Simulation summary

vanadium monoxide in R$\bar{3}$ by DFT (r2SCAN) -> bulk elastic modulus 181 GPa
CsSrAsSe$_{4}$ in Pnma by r2SCAN+rVV10 -> bulk elastic modulus 19 GPa
BaPdC2 in P41 by r2SCAN+rVV10 -> bulk elastic modulus 88 GPa
MgTe$_{8}$ in C2 by r2SCAN+rVV10 -> bulk elastic modulus 27 GPa